First-principles data

Crystal & Symmetry & Case & measured & Theory & Remark & Result \\
\hline
monoclinic CaGe$_4$O$_9$ & C2 & - & - & Boltzmann equation in r2SCAN & - & fraction of the phonon thermal conductivity carried by interband tunneling at 300 K (r2SCAN BTE) 9.00 %; r2SCAN Boltzmann-transport lattice thermal conductivity anisotropy (highest/lowest direction) at 300 K 2.48; smallest eigenvalue of the κ$_L$ tensor at 300 K (r2SCAN-BTE) 3.13 W/m·K; mean relative phonon linewidth at 300 K (BTE, r2SCAN) 1.90 %; average lattice thermal conductivity at 300 K (r2SCAN) 4.76 W/m·K \\
orthorhombic Sn$_2$CaO$_3$ & Pnma & - & - & HSE & - & calculated band gap 1.6 eV \\
orthorhombic V$_3$O$_4$F$_2$ & Pmn2$_1$ & - & - & r2SCAN+U & - & largest atomic magnetic moment 1.49 μ_B; magnetisation μ$_{0M}$ 0.61 T; energy by which FM order is favored over the best competing order 13 meV per magnetic atom \\
tetragonal InNi$_2$Dy$_2$ & P4/mbm & - & - & r2SCAN+rVV10 & - & volume per atom 19 A^3/atom \\
Y2O2S & P-3m1 & temperature: 600 & - & Boltzmann equation in PET-MAD, on a structure that the potential relaxed and DFT didn't & - & directionally averaged lattice contribution to the thermal conductivity at 600 K (MLFF + BTE) 6.48 W/m·K; κ$_L$ along the highest-κ$_L$ direction (BTE, MLIP, 600 K) 7.18 W/m·K; Boltzmann-transport lattice thermal conductivity κ$_l$ along the poorest-conducting direction at 600 K from a machine-learned force field 5.08 W/m·K; max-to-min anisotropy ratio of the phonon thermal conductivity at 600 K from BTE calculations with a machine-learned force field 1.41; Tr(κ$_L$)/3 of the isotope-pure crystal at 600 K from the phonon Boltzmann equation with an ML interatomic potential 6.49 W/m·K; mean frequency-normalised phonon linewidth at 600 K from MLIP-based Boltzmann transport 2.70 % \\
triclinic PtSi$_3$P$_2$ & P1 & - & - & r²SCAN & - & maximum directional lattice thermal conductivity at 300 K from the Boltzmann transport equation with r2SCAN 30.13 W/m·K \\
IrIn & Pm-3m & - & - & r²SCAN & the magnetic order is undecided & largest atomic magnetic moment 0.11 μ_B; magnetisation μ$_{0M}$ 0.04 T; absolute value of the spin polarization at E$_F$ 57 % \\
rhombohedral Al$_2$Ca$_4$Si$_2$O$_{11}$ & R$\bar{3}$c & (0001) face & - & r²SCAN & - & valence band maximum below the vacuum level 6.6 eV \\
BeGaAlTe4 & I-4 & - & - & r²SCAN & - & mass density 5.03 g/cm^3; energy above the lowest-energy combination of other phases 2 meV atom⁻¹; cohesive energy of the solid 3.24 eV/atom \\
monoclinic LaCN$_2$Br & P2$_1$/m & - & - & strained cells' levels (r2SCAN, without spin-orbit coupling) & - & electron deformation potential 1.8 eV \\
BiGaSe3 & P21/m & - & - & HSE & - & calculated E$_g$^dir 1.82 eV \\
GeS2 & I-42d & - & GeS2 (amorphous): optical gap = 3.07 eV & rev-vdW-DF2 & - & calculated band gap 2.3 eV \\
tetragonal Bi$_3$Ba$_4$KO & I4/mcm & - & - & r2SCANh & - & total magnetic moment per atom 0.0 μ_B/atom \\
orthorhombic Y$_2$BaS$_4$ & Pnma & - & - & r²SCAN & - & maximum directional lattice thermal conductivity at 300 K from the Boltzmann transport equation with r2SCAN 4.77 W/m·K \\
CdRh2O4 & Fd-3m & - & - & r²SCAN & - & ΔH$_f$ -1.1 eV/atom \\
Co3Al2Si & P4/mmm & (103) surface & - & r²SCAN & - & specific surface energy 2.1 J m-2 \\
Cu2InGaS4 & I-4 & - & - & r2SCANh & - & low-frequency dielectric constant 9 \\
tetragonal Pt$_{11}$Zr$_9$ & I4/m & - & - & r2SCAN, from the optical spectrum & - & plasma frequency of the Drude term 2.48 eV \\
orthorhombic Ni$_4$Sc$_3$Si$_4$ & Immm & - & - & r2SCAN+rVV10, from the optical spectrum & - & plasma frequency of the Drude term 2.82 eV \\
tetragonal IrBa$_3$O$_7$ & P4/mbm & (100) face & - & r²SCAN & - & WF 4.5 eV \\
tetragonal Al$_4$C$_2$SeS & I$\bar{4}$ & - & - & r²SCAN & - & total magnetic moment per atom 0.0 μ_B/atom \\
tetragonal BaCs$_4$I$_5$ & I4/m & - & - & r²SCAN & - & bulk modulus K 10 GPa \\
monoclinic ZnLiKO$_2$ & C2/m & - & - & r²SCAN & - & mass density 3.74 g/cm^3; energy above the lowest-energy combination of other phases -29 meV atom⁻¹; cohesive energy of the solid 3.62 eV/atom \\
tetragonal ZnCdSi$_2$P$_4$ & I$\bar{4}$2m & - & - & r²SCAN & - & mass density 3.72 g/cm^3; energy above the lowest-energy combination of other phases 86 meV atom⁻¹; cohesive energy of the solid 3.44 eV/atom \\